DFT results

DFT (r2SCAN) run on hexagonal Mg₃Sc₃Pt₂ (P6̄2m) finished: room-temperature resistivity = 36.5 micro-ohm cm
DFT (PBEsol) run on cubic Mg₆ZnAl (Pm3̄) finished: room-temperature resistivity = 12.1 micro-ohm cm
DFT (PBEsol) run on tetragonal Rh₂PtAl (P4/mmm) finished: room-temperature resistivity = 13.0 micro-ohm cm
DFT (r2SCAN) run on orthorhombic Ta₃Mo₅ (Amm2) finished: room-temperature resistivity = 6.0 micro-ohm cm
DFT (r2SCAN) run on tetragonal V₃Mo₂Ru (P4/mmm) finished: room-temperature resistivity = 10.6 micro-ohm cm
DFT (r2SCAN) run on orthorhombic Nb₃MoCo₂ (Fmm2) finished: room-temperature resistivity = 53.9 micro-ohm cm
DFT (PBEsol) run on trigonal In₃TeIS (P3m1) finished: room-temperature resistivity = 303.6 micro-ohm cm
DFT (PBEsol) run on tetragonal CaLa₂Zn (P4mm) finished: room-temperature resistivity = 83.2 micro-ohm cm
DFT (r2SCAN) run on fcc Ca (Fm-3m) finished: room-temperature resistivity = 6.1 micro-ohm cm [measured: resistivity = 3.42 μΩ cm (under normal conditions)]
DFT (r2SCAN) run on tetragonal Rh₂Cu (I4/mmm) finished: room-temperature resistivity = 14.4 micro-ohm cm
DFT (PBEsol) run on monoclinic Ta₃VC₂ (Pm), keeping the Ta₃NbC₂ lattice finished: room-temperature resistivity = 26.3 micro-ohm cm
DFT (PBEsol) run on tetragonal Y₂NiAuC (P4/mmm) finished: room-temperature resistivity = 24.7 micro-ohm cm
DFT (r2SCAN) run on trigonal LaAu₂ZnAl₂ (P3̄m1) finished: room-temperature resistivity = 35.1 micro-ohm cm
DFT (r2SCAN) run on tetragonal ScTiCu₄In₂ (P4/mmm) finished: room-temperature resistivity = 14.9 micro-ohm cm
DFT (PBEsol) run on fcc Ir (Fm-3m), +0.8% biaxial strain in the (111) plane finished: room-temperature resistivity = 4.6 micro-ohm cm [measured: unstrained Ir (ccp, Fm-3m): resistivity = 4.71 μΩ cm (273 K)]
DFT (r2SCAN) run on Ta2Mo2CN (Pm) finished: room-temperature resistivity = 22.9 micro-ohm cm
DFT (PBEsol) run on TiV5Sb2 (P-4m2) (remark: doubtful) finished: room-temperature resistivity = 138.0 micro-ohm cm
DFT (PBEsol) run on La2Zn2Sn (Immm) finished: room-temperature resistivity = 74.0 micro-ohm cm
DFT (r2SCAN) run on cubic BaSrZnAg (F4̄3m) finished: room-temperature resistivity = 37.2 micro-ohm cm
DFT (PBEsol) run on HfTaCS (P-6m2) finished: room-temperature resistivity = 25.3 micro-ohm cm
DFT (PBEsol) run on Ag3Al5 (Fmm2) finished: room-temperature resistivity = 7.9 micro-ohm cm
DFT (PBEsol) run on rhombohedral Ti₂SiN (R3m) finished: room-temperature resistivity = 10.9 micro-ohm cm
DFT (PBEsol) run on monoclinic La₄GaPS₂ (P2/m) (remark: doubtful) finished: room-temperature resistivity = 60.1 micro-ohm cm
DFT (r2SCAN) run on Ti6IrPd (I4/mmm) finished: room-temperature resistivity = 79.6 micro-ohm cm
DFT (r2SCAN) run on rhombohedral Mg₂Sc₂Cu₃ (R3̄m) finished: room-temperature resistivity = 29.4 micro-ohm cm
DFT (r2SCAN) run on Zr3Pd (Pm-3n) (remark: doubtful) finished: room-temperature resistivity = 94.3 micro-ohm cm